TiN in Fm-3m, Ru migration by the vacancy mechanism, rock-salt, on Ti's site, paired with a vacancy of Ti | r²SCAN (remark: The lowest form has the vacancy as far from the guest as the definition allows, so they may repel, and be kept together only by the definition) | 3D migration energy barrier Em 3.63 eV | peak energy of the highest guest-atom jump 3.05 eV
CeAs2O6F2 in P-3m1 | HSE06 | calculated Eg (monolayer) 3.70 eV
IrF5 in C2/c, (510) slab, F termination above a half-occupied layer of F, a half-occupied layer of F, F, 2 Ir and 4 F, from the bulk band edges | r2SCAN+rVV10 | electron affinity 8.23 eV
Ge3SiO8 in P3221, point defect Ge_i | DD-RSH-CAM (remark: further charges may be stable) | (+3/+4) charge transition level above the VBM 2.80 eV | (+3/+4) charge transition level below the CBM 6.28 eV | (+2/+3) charge transition level above the VBM 2.80 eV | (+2/+3) charge transition level below the CBM 6.28 eV | (0/+2) charge transition level above the VBM 5.09 eV | (0/+2) charge transition level below the CBM 3.99 eV